Computed values

When RuO4 adsorbed on a full inhibitor layer of HCOOH (bound by HCOOH → CHO2* + ½ H2; 6.7 per nm²) on bare Cu(111) (1.48 nm² cell) is calculated with r2SCAN+rVV10 (remark: the inhibitors move aside, over an unknown barrier), the shortest distance from the molecule's O to the surface's Cu is 2.00 Å, the height of the precursor's Ru above the undisturbed layer's top heavy atom is 0.7 Å and the net Bader charge of the adsorbed molecule is -0.81 e.